Computed values

- ferroelectric Pca2_1 Hf0.5Zr0.5O2(001) film sandwiched between O-terminated IrO2(100) electrodes under short-circuit conditions, 8 cation planes thick, ordered alloy, rutile IrO2 strained to fit the film, abrupt single-domain model, polarization counted from cubic fluorite, with 1 O added for each outermost cation at its top interface, polarized toward the top interface, at the interface that the polarization points toward: r²SCAN+rVV10 (remark: not checked against measurements; the film reconstructed here) areal density of O-O bonds 1.3 per nm², shortest length of O-O bonds 1.41 Å, mean length of O-O bonds 1.41 Å